r2SCAN+rVV10 predicts that a surface Co atom (bonded to 7 Si, and to Br of the adsorbate; 0.5 Å below the adsorbate-free surface's top heavy atom; one of 2 alike) beside reacted SiBr4 (split into Br2Si (on Co and Si) and 2 × Br (on Co and Si)) on adsorbate-free CoSi2(111) cut to expose an intact Si-Co-Si sandwich layer (surface coverage 0.91 nm⁻²) (remark: other products may be lower) has a smallest bonded Co–Si distance of 2.27 Å, a largest bonded Co–Si distance of 2.36 Å and a Co–Br(ads) bond length of 2.51 Å.